DFT results

crystal; symmetry; case; theory; remark; result
clean RuAl(110); -; "surface Ru atom (bonded to 6 Al and 4 Ru, and to N of the adsorbate; 0.1 Å above the adsorbate-free surface's top heavy atom; one of 2 alike) beside adsorbed atomic N, θ = 1.00 nm⁻²"; r²SCAN ΔSCF on r²SCAN+rVV10 geometries; "its lab check passed, but had no case like this; its calibration, in a metal, may not carry over"; core-level Ru 3d5/2 binding energy (from the Fermi level, calibrated to one measured line) 279.39 eV
wurtzite ZnO; P63mc; vacancy of Zn next to interstitial H, charge 0, spin 1/2, about C1 symmetry, nucleus: Zn with 4 O at 1.94 to 2.00 Å, 2.0 Å from the atom with the most spin, the lower in isotropic coupling's size of 2 such; PBEsol on HSE06 geometries; -; "quadrupole coupling eQVzz/h of ⁶⁷Zn 11.7 MHz; net spin on the atom (in its Voronoi cell) 0.012 electrons"
the gas-phase reaction Al(C2H5)2Br → Al(C2H5)2 + Br; -; -; PBE0-D3(BJ); not checked against measurements; "reaction enthalpy at 298 K 433.8 kJ/mol; reaction entropy at 298 K and 1 bar 138 J/(mol K)"
gas-phase reaction TaF4(OiPr) → TaF3(OiPr) + F; -; -; CCSD(T)//PBE0-D3(BJ); -; bond dissociation enthalpy at 298 K 590.4 kJ/mol